{"compound": "YRh2P", "space_group": "Cmcm", "method": "r²SCAN", "states at the Fermi level per eV per atom of its element (Y 4d)": 0.41, "states at the Fermi level per eV per atom of its element (Rh 4d)": 0.36, "states at the Fermi level per eV per atom of its element (P 3p)": 0.23}